DFT results

reaction 2 MoOF4(g) + B2H6(g) → Mo(s) + MoO2F2(g) + 2 BF3(g) + 3 H2(g)
functional: ωB97M(2) with measured sublimation enthalpies
remark: the same calculation in ωB97M-V missed its lab check
reaction enthalpy at 298 K: -6.01 eV

reaction Ni(CH2CHCH2)2(g) + Si2H6(g) → NiSi2(s) + CH3CHCH2(g) + CH2CCH2(g) + 3 H2(g)
functional: CCSD(T) with measured sublimation enthalpies and rev-vdW-DF2's formation energy of the solid
reaction enthalpy at 298 K: -1.40 eV

the reaction 5/2 [AlCl3]2(g) + TiF4(g) + 13/2 H2(g) → Al3Ti(s) + 2 AlClF2(g) + 13 HCl(g)
functional: ωB97M-V with measured sublimation enthalpies and rev-vdW-DF2's formation energy of the solid
remark: this method missed its lab check
reaction enthalpy at 298 K: 15.15 eV

reaction IrCl(CO)3(g) + 1/2 SiH(CH3)3(g) → Ir(s) + 1/2 SiCl(CH3)3(g) + 3 CO(g) + 1/2 HCl(g)
functional: ωB97M-V with measured sublimation enthalpies
remark: this method missed its lab check
reaction enthalpy at 298 K: 0.51 eV

reaction Al(C2H5)3(g) + Ni(CO)4(g) → NiAl(s) + 3 C2H4(g) + 4 CO(g) + 3/2 H2(g)
functional: ωB97M(2) with measured sublimation enthalpies and rev-vdW-DF2's formation energy of the solid
remark: the same calculation in ωB97M-V missed its lab check
reaction enthalpy at 298 K: 5.21 eV

reaction Rh(CH2CHCH2)3(g) + Al(C2H5)3(g) → RhAl(s) + 5/2 CH3CHCH2(g) + 15/4 C2H4(g)
functional: ωB97M(2) with measured sublimation enthalpies and rev-vdW-DF2's formation energy of the solid
remark: the same calculation in ωB97M-V missed its lab check
reaction enthalpy at 298 K: -1.05 eV

reaction TiCpCl3(g) + 2 SiCl4(g) + 8 H2(g) → TiSi2(s) + 5/2 C2H4(g) + 11 HCl(g)
functional: ωB97M(2) with measured sublimation enthalpies and rev-vdW-DF2's formation energy of the solid
remark: the same calculation in ωB97M-V missed its lab check
reaction enthalpy at 298 K: 8.66 eV

the reaction 2 Co(EtCp)2(g) + 9 Al(CH3)3(g) + 47/2 H2(g) → Co2Al9(s) + 14 C2H4(g) + 27 CH4(g)
functional: ωB97M(2) with measured sublimation enthalpies and rev-vdW-DF2's formation energy of the solid
remark: the same calculation in ωB97M-V missed its lab check
reaction enthalpy at 298 K: -12.51 eV

reaction Ti(C6H6)2(g) + Al(CH3)3(g) + 39/2 H2(g) → TiAl(s) + 15 CH4(g)
functional: CCSD(T) with measured sublimation enthalpies and rev-vdW-DF2's formation energy of the solid
reaction enthalpy at 298 K: -13.59 eV

the reaction 6 Al(C2H5)3(g) + 1/2 [ScBr3]2(g) → Al3Sc(s) + 3 Al(C2H5)2Br(g) + 6 C2H4(g) + 6 C2H6(g)
functional: ωB97M-V with measured sublimation enthalpies and rev-vdW-DF2's formation energy of the solid
remark: this method missed its lab check
reaction enthalpy at 298 K: 0.66 eV

reaction Co(iPr-dad)2(g) + 2 SiH3CH3(g) → CoSi2(s) + 8/3 CH3CCH(g) + 2 CH3CN(g) + 2 C2H4(g) + 2 HCN(g) + 26/3 H2(g), iPr-dad: 1,4-diisopropyl-1,4-diazabutadiene
functional: ωB97M(2) with measured sublimation enthalpies and rev-vdW-DF2's formation energy of the solid
remark: the same calculation in ωB97M-V missed its lab check
reaction enthalpy at 298 K: 10.42 eV

reaction 2/3 AlH3(N(CH3)3)(g) + 1/2 [NiCl2]2(g) → Ni(s) + 2/3 AlCl3(g) + 2/3 N(CH3)3(g) + H2(g)
functional: ωB97M(2) with measured sublimation enthalpies
remark: the same calculation in ωB97M-V missed its lab check
reaction enthalpy at 298 K: -2.33 eV